Simulation summary

Formula & System & Method & Remark & d(S_ads–H_surf), shortest [angstrom] & d(F_ads–H_surf), shortest [angstrom] & net Bader charge of the adsorbed molecule [e] \\
\hline
amorphous SiO2 with 4.1 OH per nm² & CF3C2H4SH adsorbed, 1.45 nm² cell & r2SCAN+rVV10 & one patch of a glass that a learned potential made; the slab has a lower form & 2.38 & 2.13 & 0.02 \\